Computed values

[rev-vdW-DF2//r2SCAN+rVV10] a-Si₃N₄ (NH₂ areal density = 4.3 nm⁻², NH areal density = 4.3 nm⁻²), etch step (*N)SiF3 + HF(g) + NH3(g) → *NH + NH3(g) + SiF4(g) (HF breaking the last Si-N back bond, with NH3 as the proton's relay; once the site has reacted with 2 HF), Si site, reactant r(Si-F) = 1.57, 1.58, 1.59 Å and r(Si-N) = 1.68 Å, rupture of the 1.68 Å bond, A_cell = 1.16 nm² (remark: not checked against measurements; one patch of a glass that a learned potential made; one site of one small amorphous model; the reference surface relaxed to a lower form; the surface is metastable, as it has a lower form): co-adsorption energy of both molecules before reaction (negative if bound) = -1.52 eV
[ωB97M-V//r2SCAN+rVV10] hydroxylated α-quartz SiO₂(0001) with 9.7 geminal silanols per nm², etch step (*O)2SiF2 + HF(g) + NH3(g) → (*O)SiF3 + *OH + NH3(g) (HF breaking the Si-O back bond, with NH3 as the proton's relay), A = 1.44 nm² per surface cell (remark: not checked against measurements): co-adsorption energy of both molecules before reaction (negative if bound) = -1.34 eV, reaction energy (from the separated reactants to the separated products) = -0.02 eV, reaction energy (from the separated reactants to the separated products, at the best site found) = -0.37 eV, reaction energy (from the separated reactants to the adsorbed products, before desorption) = -0.59 eV